Simulation summary

| Compound | Symmetry | Theory | Result |
|---|---|---|---|
| Rb<sub>2</sub>SnTeSe<sub>2</sub> | #2 | r2SCAN+rVV10 | normalized first moment of the occupied Te 5s projected density of states about the VBM -9.70 eV; tellurium 5p occupation number per atom 4.8; normalized first moment of the occupied Te 5p projected density of states about the VBM -0.89 eV; selenium 4p occupation number per atom 4.8; normalized first moment of the occupied Se 4p projected density of states about the VBM -1.64 eV |
| Sc<sub>2</sub>Ru<sub>5</sub>GaB<sub>2</sub> | #127 | r²SCAN | gallium 4p occupation number per atom 2.3; normalized first moment of the occupied Ga 4p projected density of states about E<sub>F</sub> -3.16 eV; boron 2p occupation number per atom 2.4; normalized first moment of the occupied B 2p projected density of states about E<sub>F</sub> -3.89 eV |
| Sc<sub>3</sub>Cu<sub>8</sub>Ag | #156 | r²SCAN | principal component of the electric field gradient at the silver site 1.51 ×10²¹ V/m²; Ag quadrupolar asymmetry parameter η<sub>Q</sub> 0.00 |
| KNaTlF5 | C2/c | r²SCAN | density of states effective mass for electrons 0.84 m0; N<sub>c</sub> at room temperature 1.9e+19 per cm³; E<sub>CB2</sub> − E<sub>CB1</sub> 1.49 eV; m<sub>h</sub>* 7.8 m0; m*<sub>DOS</sub>,h 13 m0; valence-band effective DOS at room temperature 1.2e+21 per cm³ |
| RbGaZrCl<sub>6</sub> | #163 | r2SCAN+rVV10 shifted to the HSE06 gap | energy at which direct absorption first reaches 1 per micrometre 3.66 eV; calculated E<sub>onset</sub> − E<sub>g</sub> 0.03 eV; energy at which direct absorption first reaches 10 per micrometre 3.66 eV; optical absorption coefficient for vertical transitions at a wavelength of 589 nm 0.00 per μm; limiting efficiency of a 0.5-micrometre-thick solar cell based on the direct absorption spectrum 0.7 % |
| AgBS<sub>2</sub>O<sub>8</sub> | #130 | r²SCAN | ratio of bulk modulus to shear modulus 2.99; speed of sound (longitudinal) 3.91 km/s; v<sub>t</sub> 1.88 km/s; average speed of sound 2.11 km/s; Debye temperature θ<sub>D</sub> 279 K; minimum lattice thermal conductivity 0.84 W/(m K) |
| Ti4RhGa3 | P4/mmm | r²SCAN | avg. Bader charge (Ti) 1.11 e; avg. Bader charge (Rh) -1.55 e; avg. Bader charge (Ga) -0.97 e |
| ZrV | P4/nmm | r²SCAN | avg. Bader charge (Zr) 0.42 e; avg. Bader charge (V) -0.39 e |